Formula, Symmetry, System, Method, Remark, Result
"TiO2:Al,H (rutile, 1 Al_Ti + 1 H_i in 8 f.u.)", -, "most energetically favorable configuration examined, (101) film epitaxially constrained to the RuO2 lattice, symmetry P1, ideal rutile parent-cell axes", r2SCAN+rVV10, not checked against measurements; for one orientation of the dopants; the film keeps a shear from its dopants' order; undoped rutile TiO2 comes out much too soft; includes local shifts around the defects, P_ionic from formal oxidation states 8.7 μC/cm2
monoclinic ZrO2, P2_1/c, "Os(Zr) center, net charge 0, spin quantum number 1, approx. C1 local symmetry", r2SCAN on HSE06 geometries, -, total oxygen spin population 0.48 electrons; total osmium spin population 1.46 electrons; total zirconium spin population 0.05 electrons
sapphire (Al2O3), -, "Ca(Al)-Zr(Al) associate, charge +2, spin 1, about C1 symmetry, nucleus: O with 3 Al at 1.87 to 1.94 Å, 1 O at 2.13 Å and 1 Ca at 2.14 Å, 2.13 Å from the atom with the most spin", HSE06, -, net p-electron spin within the atom's projector augmented-wave sphere 0.380 electrons
amorphous gallium zinc oxide with an atomic Ga:Zn ratio of 2:1, -, "Zn atom (with a share of the trapped electrons; neighbours O at 1.92 and 2.06 Å; nearest metal Zn at 2.42 Å; 1.62 Å from the defect) at an O vacancy (charge 0; the missing O was bonded to 2 Ga and 2 Zn; nearest metals Zn at 1.6 Å, Zn at 1.6 Å, Ga at 1.9 Å, Ga at 2.5 Å and Ga at 3.5 Å)", HSE06 on r2SCAN geometries, such values missed their lab check; a learned potential made the glass, C_Q(⁶⁷Zn) 42.6 MHz; η_Q 0.57
Al2SiO5 with an amorphous structure, -, "one Kr atom, most stable site in a single supercell, center 2.47 Å from the nearest unperturbed host atom, shortest guest–host distance d(Kr–O) = 2.85 Å", r2SCAN+rVV10, not checked against measurements; a learned potential made the glass; bonds of the glass change; counted from a lower form of the glass, "insertion energy (from the gas phase, negative when bound) 1.01 eV; ΔZPE of dissolution 0.02 eV"
monoclinic HfO2, P2_1/c, "C(O)-W(Hf) associate, charge +1, spin 1/2, on the O site with 4 Hf at a mean 2.20 Å, about C1 symmetry, nucleus: Hf with 6 O at 2.02 to 2.29 Å and 1 C at 2.33 Å, 2.33 Å from the atom with the most spin", HSE06, hardly checked against measurements for such a metal; this charge is never the stable one; the isotropic part lacks core polarization, ¹⁷⁷Hf A-tensor eigenvalue of smallest magnitude 16.8 MHz; intermediate-magnitude principal value of the ¹⁷⁷Hf hyperfine tensor 18.4 MHz; principal component of A(¹⁷⁷Hf) with the largest absolute value 28.0 MHz
4H-SiC, P6_3mc, "vanadium atom occupying a silicon lattice site complexed with a carbon self-interstitial, 4H polytype, charge -1, on the Si site with 4 C at 1.88 to 1.89 Å and the C site with 4 Si at 1.89 Å, atom: C with 1 C at 1.39 Å and 1 V at 1.63 Å, part of the defect", r²SCAN, -, ground-state partial charge on carbon from Bader analysis -0.75 e
alpha-quartz GeO2, -, "Hf(Ge)-Si(Ge) associate, charge 0, atom: O with 1 Si at 1.61 Å and 1 Hf at 1.94 Å, 1.6 Å from the defect", HSE06 ΔSCF on r2SCAN geometries, such values missed their lab check, O 1s core-level binding energy shift from the defect-free crystal -0.66 eV